When an O atom (bonded to 1 In, 1 Ga and 1 Zn; 3.53 Å from the defect) at interstitial H (charge -1; as H on metal; nearest metals In at 1.9 Å, In at 1.9 Å, Zn at 2.9 Å, Ga at 3.1 Å and Zn at 3.7 Å) in amorphous InGaZnO4 cooled from the melt at 270 K/ps is calculated with DFT (r2SCAN) (remark: not checked against measurements; a learned potential made the glass; usually not the lowest form at this charge; without the cell's charged background, about 0.2 eV higher per unit of positive charge; with the core hole its sign may differ), the O 1s BE shift (initial state only) vs. mean O BE of the defect-free film is -0.17 eV and the initial-state oxygen 1s core-electron binding energy minus that of the same atom without the defect is -0.12 eV.